When B₆N₅Sb in Cm is calculated with GFN1-xTB (tight binding) (remark: without LO-TO splitting), the highest phonon wavenumber at q = 0 (without LO–TO splitting) is 1060 1/cm.